Simulation summary

Calculations on the reaction O-H* + BEt3 → O-BEt2* + C2H6 (first ligand exchange) on (0001) surface of α-Al2O3, hydroxylated with 15.3 bridging OH per nm² (1.37 nm² supercell) with transition-state theory on r2SCAN+rVV10 (remark: this method missed its lab check on barriers; a higher saddle may lie on the way; other bonds change too) yield a log_10 k(100 °C) for barrier crossing by the adsorbed reactant (k in s⁻¹) of -7.9, a log_10 k(200 °C) for barrier crossing by the adsorbed reactant (k in s⁻¹) of -3.6, a log_10 k(300 °C) for barrier crossing by the adsorbed reactant (k in s⁻¹) of -0.7 and a log_10 k(400 °C) for barrier crossing by the adsorbed reactant (k in s⁻¹) of 1.2.
With DFT-HSE06, we obtain for a vacancy of Ga next to interstitial H in zinc-blende GaAs [F-43m] (net spin 2 μB at charge 0 and 1 μB at charge -1) (remark: the spin is unsure; such values missed their lab check) an effective mode energy in charge state 0, one-dimensional 0/-1 configuration coordinate of 11 meV, a reorganization energy in charge state -1, from the optimized geometry of charge state 0 of 0.17 eV, a Huang–Rhys factor in charge state -1, starting from the geometry of charge state 0 of 13, an effective mode energy in charge state -1, one-dimensional 0/-1 configuration coordinate of 12 meV and an emission linewidth at 0 K for electron capture by the 0 charge state of 0.10 eV.
With r2SCAN+rVV10//rev-vdW-DF2, we obtain for the reaction Cu(hfac)2(g) + 2 Al(CH3CH(CH2)CH3)3(g) → CuAl2(s) + 3/2 CF3CHCHC(CF3)O(g) + 6 CH3C(CH2)CH3(g) + 5/2 CO(g) + H2(g) + 3 HF(g) (hfac: hexafluoroacetylacetonate) (remark: this method missed its lab check, putting depositions too far uphill) a reaction energy without zero-point or thermal corrections of 5.52 eV, a ΔG at 200 °C with each gas at 1 bar of -3.75 eV, a ΔG at 300 °C with each gas at 1 bar of -5.50 eV and a ΔG at 400 °C with each gas at 1 bar of -7.24 eV.
With RPBE//rev-vdW-DF2, we obtain for H abstraction, Mo((CH3)3CN)2(N(CH3)2)2(ads) → Mo((CH3)3CN)2(CH3NCH2)(N(CH3)2)(ads) + H(ads), on Mo(110) with 14.3 Al atoms/nm² preadsorbed (surface cell area 1.75 nm²) a transition-state energy relative to the gas-phase reactant of 2.31 eV and a transition-state energy relative to that on the clean surface, both referenced to the gas phase of 2.26 eV.
With r2SCAN on HSE06 geometries, we obtain for Mo on Al's site in wurtzite AlN [P63mc] (charge +1, spin 1, about C3v symmetry, nucleus: Al with 4 N at 1.89 to 1.91 Å, 3.22 Å from the atom with the most spin, mean of 3 alike) a quadrupole coupling constant C_Q(²⁷Al) of 1.89 MHz and a Voronoi spin population of the atom of 0.010 electrons.
Calculations on the aqueous cleavage of the Si-N bond of Si(CH3)2(NH2)-NHSiH3 (a cluster model of SiCN) by HF with HCl (3 further explicit waters, etchant at 1 mol/L, its parts already together, associative path) with ωB97M-V/SMD//B3LYP-D4 (remark: this method missed its lab check; the vibrations don't confirm a saddle) yield a third-step (Si–N bond scission) transition-state electronic energy relative to the reactants at infinite separation of -139.9 kJ/mol.
With ωB97M-V/SMD//B3LYP-D4, we obtain for the aqueous cleavage of the Si-C bond of Si(OH)F2-CH2SiH3 (a cluster model of SiC or SiCO) by water (helped by ethylenediamine) (3 further explicit waters, etchant at 1 mol/L, associative path) (remark: this method missed its lab check) an E_el(reactant complex) − E_el(separated reactants) of -70.4 kJ/mol, an electronic energy of TS1 (Si–O bond formation and H transfer) relative to the separated reactants of -17.8 kJ/mol, a ΔE_elec of the intermediate (adduct) vs. separated reactants of -89.1 kJ/mol, a ΔE_el(TS2, Si–C cleavage + 2 H transfers) vs. separated reactants of 48.0 kJ/mol and a ΔE_elec of the product complex vs. separated reactants of -153.5 kJ/mol.
Calculations on the etch step (*Si)2(*SiF)SnF + HF(g) → (*Si)2SnF2 + *SiHF (HF breaking the Sn-Si dimer bond; Sn in place of the reacting Si atom) on F-Si(100) surface (2×1, 1 F on each dimer atom) (1.18 nm² surface cell) with transition-state theory on r2SCAN+rVV10 (remark: this method missed its lab check on barriers) yield a log10 of the forward rate constant (s⁻¹) at 25 °C, starting from the adsorbed reactant of -9.7, a log10 of the forward rate constant (s⁻¹) at 250 °C, starting from the adsorbed reactant of 0.1 and a log10 of the forward rate constant (s⁻¹) at 600 °C, starting from the adsorbed reactant of 5.3.
Calculations on a TiC/Hf0.5Zr0.5O2/TiC capacitor (polar Pca2_1 (001) film, (110) electrodes, short-circuited) (8 cation planes thick, ordered alloy, rock-salt TiC strained to fit the film, single domain, polarization counted from cubic fluorite) with HSE06 band edges on the r2SCAN+rVV10 line-up (remark: this method missed its lab check; an electrode reconstructed; an interface reacted) yield a Φ_n (P pointing away from the interface) of 2.19 eV, an electron barrier Φ_e at the interface with positive bound polarization charge of 1.66 eV, an E_F − E_V at the interface that the polarisation points away from of 3.58 eV and a φ_Bp at the interface where P points from the film into the electrode of 4.11 eV.
With one-shot HSE06 on r2SCAN+rVV10 orbitals and geometries, we obtain for a free-standing (101) film of 6 cation layers cut from tetragonal (P42/nmc) Hf0.5Zr0.5O2 (indexed on a 3.6 × 3.6 × 5.2 Å cell, Hf and Zr in alternate planes, bare, doped with 2 Sc for Hf and 1 O vacancy per 45 Å² cell, dopants in the middle layers) (remark: not checked against measurements; the doped film is only metastable; the k-mesh can miss a band edge) an IP (surface with the higher vacuum level) of 7.89 eV, an ionization energy (IE) on the side with the lower vacuum energy of 7.52 eV, an electron affinity (EA) at the higher-vacuum-level face of 2.42 eV, an electron affinity χ at the face with the lower vacuum level of 2.05 eV and a computed electronic band gap (counting any surface states) of 5.47 eV.
With optB88-vdW//rev-vdW-DF2, we obtain for Rh(100) with adsorbed CCCHCHCHCC (remark: the same calculation in rev-vdW-DF2 missed its lab check) a formation energy w.r.t. CH4(g) + H2(g) of 6.97 eV.
Calculations on Li and Hf co-doped wurtzite GaN (2.08% and 4.17% of cation sites, respectively) (cell relaxed to zero stress, single Ga45Hf2LiN48 SQS, lowest-energy polarization inversion path found with no imposed uniformity, 48 f.u.) with DFT-PBEsol (remark: not checked against measurements) yield a polarization switching barrier of 104.0 meV per formula unit.